DFT results

Compound  Symmetry  System  Method  Remark  Defect formation energy [eV]
Au12Ag3Ga  P4/mmm  neutral vacant gold site (site 5 of 5), 32 atoms per supercell, pure elements as reference  OFR2  doubtful: it includes the strain energy of another functional's geometry  0.38
Ba2Pd6AlB  C2/m  neutral vacant palladium site, 30 atoms per supercell, pure elements as reference  MACE-MPA-0 (machine-learned potential)  -  1.22
Cd4SnSe5  C2/m  neutral vacant selenium site (site 3 of 3), 30 atoms per supercell, pure elements as reference  PET-OMat-S (machine-learned potential)  -  1.72
Sr3ScIn12  P4/mmm  neutral vacant strontium site (site 2 of 2), 32 atoms per supercell, pure elements as reference  PBEsol  -  2.09
MgHfTi2O7  C2  neutral Ti vacancy, 33-atom cell, from the pure elements  r2SCAN+rVV10  doubtful: it includes the strain energy of another functional's geometry  16.30
Ni3Cu2Ga  Cmmm  neutral vacant nickel site (next to 6 Cu, 2 Ga and 4 Ni), 36 atoms per supercell, pure elements as reference  MACE-MPA-0 (machine-learned potential)  -  1.17
Ta2Pt9In  P4/mmm  neutral vacant platinum site (site 2 of 4), 24 atoms per supercell, pure elements as reference  HSE06  doubtful: it includes the strain energy of another functional's geometry  2.21
Ti3AuAl2  P4/mmm  neutral antisite titanium on the gold sublattice, 24 atoms per supercell, pure elements as reference  HSE06  doubtful: it includes the strain energy of another functional's geometry  1.05
Ge3SiC4  P-6m2  neutral vacant germanium site (site 2 of 2), 32 atoms per supercell, pure elements as reference  rVV10  doubtful  4.98
TaPtAl  F-43m  neutral Al-on-Pt antisite, 24-atom cell, from the pure elements  r2SCAN  -  5.38
V14MoIr  P4/mmm  neutral Ir-on-V antisite (site 2 of 5), 32-atom cell, from the pure elements  r2SCAN  -  -2.10
Mo4S3Se2Te3  Pm  neutral O interstitial, 24-atom cell, from the pure elements  TM  doubtful: it includes the strain energy of another functional's geometry  0.56